We ran HSE06 on the BaSrTeSe (10-11) surface in No. 160 (terminated by half a layer of Te, with Ba beneath, from the bulk band edges) and found that its EA is 2.78 eV.
We ran HSE06 on the SrRuO4 (101) surface in No. 88 (Sr-terminated, with O beneath, from the bulk band edges) and found that its EA is 3.12 eV.
When the AgPdRhO4 (110) surface in No. 74 (terminated by 2 O, with PdRh beneath, from the bulk band edges) is calculated with HSE06, the EA is 5.10 eV.
When the M-type YTaO4 (010) surface (terminated by 2 O, with Y beneath, from the bulk band edges) is calculated with HSE06, the EA is 2.85 eV.
We ran HSE06 on the Sr3MnSn2O9 (10-10) surface in No. 164 (terminated by half a layer of O, with SrSnO, 2 O and SrSnO beneath, from the bulk band edges) and found that its EA is 5.19 eV.
We ran r²SCAN+rVV10 on the (001) surface of Cs2MgCl4 in Pnma (ending in Cs over 2 Cl, from the bulk band edges) and found that its EA is 0.98 eV.
When the (10-10) surface of Bi3ScO6 in R-3 (ending in Bi over Bi, O (out of 3 O), O, 2 O (out of 3 O) and BiO, from the bulk band edges) is calculated with r2SCAN, the EA is 2.10 eV.
We ran r2SCAN on the CsReO4 (001) surface in No. 62 (terminated by 2 O, with Cs beneath, from the bulk band edges) and found that its EA is 2.51 eV.
When the (001) surface of MnC2O4·2H2O in C2/c (ending in 2 O over CH2, from the bulk band edges) is calculated with HSE06, the EA is 3.88 eV.
We ran HSE06 on the Ag2SiTe3 (11-1) surface in No. 9 (Te-terminated, with Te and Si beneath, from the bulk band edges) and found that its EA is 4.06 eV.
When the Ba2BiIrO6 (111) surface in No. 2 (terminated by half a layer of Bi, with Ba beneath, from the bulk band edges) is calculated with HSE06, the EA is 2.55 eV.
When the YMnAlO5 (010) surface in No. 55 (terminated by half a layer of Y, with half a layer of O, half a layer of O, half a layer of Y and Al beneath, from the bulk band edges) is calculated with HSE06, the EA is 2.80 eV.
We ran HSE06 on the Na2Mn3Cl8 (10-11) surface in No. 166 (Na-terminated, with 2 Cl beneath, from the bulk band edges) and found that its EA is 2.15 eV.
We ran HSE06 on the stannite CuZn2InS4 (101) surface in No. 121 (terminated by half a layer of Cu, with S beneath, from the bulk band edges) and found that its EA is 4.14 eV.
We ran r2SCAN on the Ca2ZnN2 (101) surface in No. 139 (Ca-terminated, with N beneath, from the bulk band edges) and found that its EA is 1.05 eV.
When the (0001) surface of BiRu2O6 in P-31m (ending in half a plane of Bi over 3 O, from the bulk band edges) is calculated with HSE06, the EA is 3.79 eV.
When the M'-LuTaO4 (10-1) surface in No. 13 (O-terminated, with LuTaO2 beneath, from the bulk band edges) is calculated with HSE06, the EA is 2.48 eV.
We ran r²SCAN+U on the (001) surface of hulsite (Fe3O2(BO3)) (terminated by 2 O, with Fe beneath, from the bulk band edges) and found that its EA is 4.92 eV.
We ran r2SCAN on the (010) surface of paracostibite (CoSbS) (Sb-terminated, with Co beneath, from the bulk band edges) and found that its EA is 4.59 eV.
When the Bi2PdO4 (110) surface in No. 130 (terminated by half a layer of Bi, with 2 O beneath, from the bulk band edges) is calculated with r2SCAN, the EA is 2.67 eV.
We ran HSE06 on the Ba2MgO3 (001) surface in No. 15 (O-terminated, with Ba beneath, from the bulk band edges) and found that its EA is 0.25 eV.
When the (101) surface of GdPS in Pnma (ending in Gd over Gd and S, from the bulk band edges) is calculated with r2SCAN, the EA is 3.44 eV.
When the Ba3Se4I2 (11-1) surface in No. 15 (I-terminated, with Se beneath, from the bulk band edges) is calculated with r²SCAN+rVV10, the EA is 2.86 eV.
We ran r2SCAN on the olivine-type NaHoGeO4 (110) surface (terminated by 2 O, with GeO2 beneath, from the bulk band edges) (remark: 4f levels left out) and found that its EA is 2.49 eV.
When the Mg2ScCr3S8 (01-12) surface in No. 166 (terminated by half a layer of Mg, with S beneath, from the bulk band edges) is calculated with HSE06, the EA is 3.89 eV.
We ran r2SCAN on the Ba2SrWO6 (11-1) surface in No. 12 (O-terminated, with SrWO2 beneath, from the bulk band edges) and found that its EA is 2.18 eV.
When the (310) surface of Sr2Ag(AsO4)2 in C2/m (ending in 2 O over O, from the bulk band edges) is calculated with r2SCAN, the EA is 5.76 eV.
We ran r²SCAN+rVV10 on the Tl5Se2I (101) surface in No. 140 (terminated by half a layer of Tl, with Se beneath, from the bulk band edges) and found that its EA is 3.21 eV.
When the BaMg2Sb2 (101) surface in No. 139 (Sb-terminated, with Mg beneath, from the bulk band edges) is calculated with r²SCAN+rVV10, the EA is 4.06 eV.
We ran HSE06 on the BaGe(AsO4)2 (11-2) surface in No. 12 (O-terminated, with O, O, O and BaGeAs2 beneath, from the bulk band edges) and found that its EA is 3.95 eV.
When the Bi2S3 (20-1) surface in No. 12 (S-terminated, with S and 2 Bi beneath, from the bulk band edges) is calculated with r²SCAN+rVV10, the EA is 5.15 eV.
We ran r2SCAN on the (10-1) surface of Ca2ScTaO6 in P21/m (ending in CaO2 over Ca, from the bulk band edges) and found that its EA is 1.44 eV.